DFT results

crystal & case & theory & remark & d_F-C [Å] & height above the topmost non-hydrogen atom of the adsorbate-free surface [Å] \\
\hline
hydroxylated w-ZnO(10-10), 3.0 OH_t + 3.0 OH_b + 3.0 H2O per nm² & F atom (in C5HF6O2; bonded to C; one of 6 alike) of reacted hexafluoroacetylacetone (enol) (split into C5HF6O2 (on Zn) and H (on O)), coverage 0.75 per nm² & r2SCAN+rVV10 & other products may be lower & 1.35 & 2.8 \\